Computed values

Q: What does LAK give for LaZnSn (P6₃/mmc) (DFT-r2SCAN optimised crystal structure)?
A: The ρ₀λ product along a (constant mean free path approximation) is 67.8 ×10⁻¹⁶ Ω m², the (ρ₀λ)_c, constant mean free path is 111 ×10⁻¹⁶ Ω m² and the ratio λ/⟨σ⟩ of mean free path to direction-averaged conductivity (constant λ) is 78.0 ×10⁻¹⁶ Ω m².